Task: estimate the PBE+U result for HfTiO4 (I-4m2) (at 20 GPa).
Answer: average volume per atom 11.9 Å3/atom

Task: estimate the DFT-LDA result for ordered Zr₀.₅Ti₀.₅S₂ (P3̄m1) (+2.4% (0001) biaxial strain).
Answer: average volume per atom 19.8 Å3/atom

Q: What does r2SCAN meta-GGA give for InGa4P5 (I-4m2)?
A: The conduction-band effective mass is 0.25 m_0.

Q: What does PET-MAD-S 1.6 (machine-learned potential) give for InAl2PAs2 (Imm2) (-2.4% biaxial strain in the (010) plane)?
A: The strain energy is 11.81 meV/atom and the mean in-plane stress σ∥ (positive = tensile) is -3.400 GPa.

Q: What does DFT-LDA give for ZrNbC (P2/m)?
A: The calculated density is 7.255 g/cm3, the mean nearest-neighbour (NN) spacing is 2.180 Å, the unit cell dimension a is 5.204 Å, the b lattice parameter is 3.221 Å, the lattice constant c is 5.469 Å and the conventional unit cell angle β is 101.7 °.

Q: What does optB88-vdW give for TiGe (P6₃mc) (lattice fixed to that of SnGe)?
A: The theoretical smallest direct gap is 0.598 eV.

Task: estimate the DFT (PBE) result for Ba₂RuTaO₆ (P4/mmm).
Answer: calculated density 7.941 g/cm3, mean nearest-neighbour (NN) spacing 2.169 Å, unit cell dimension a 4.095 Å, lattice constant c 8.137 Å and Ru-site bond length averaged over the 6 nearest neighbours 2.064 Å

Task: estimate the DFT (PBEsol) result for ordered Sn₀.₅Si₀.₅O₂ (I4₁md) (-1.2% (001) biaxial strain).
Answer: conduction-band effective mass 0.28 m_0

Q: What does DFT-LDA give for WVS2Te2 (P3m1) (+4.5% biaxial strain in the (0001) plane)?
A: The Fermi-level density of states is 0.520 states/eV per atom, the near-EF spin polarization is -70.28 % and the largest atomic spin magnetic moment is 0.546 Bohr magnetons.

Task: estimate the LAK result for HgMgSeTe (R3m).
Answer: conduction-band effective mass 0.08 m_0

Task: estimate the DFT (PBEsol) result for Li2CuCl3 (P-3m1).
Answer: static dielectric constant 20.9

Q: What does mBJ give for Ge₂ZrSiO₆ (Pmm2) (lattice fixed to that of Ge₂ZrTiO₆)?
A: The directionally averaged hole effective mass (harmonic mean) is 0.831 m_0.

Task: estimate the r2SCAN meta-GGA result for ordered PtNiSi₀.₅Ge₁.₅ (Pm).
Answer: average volume per atom 14.6 Å3/atom

Task: estimate the DFT (PBEsol) result for InB3Al2N6 (Cm).
Answer: theoretical band-gap energy 1.83 eV

Q: What does LAK give for LaYSc₂O₆ (R32)?
A: The directionally averaged hole effective mass (harmonic mean) is 0.874 m_0.

Task: estimate the DFT (PBE) result for ordered Na₀.₅Li₀.₅C (C2/c) (-0.75% (001) biaxial strain).
Answer: average volume per atom 14.9 Å3/atom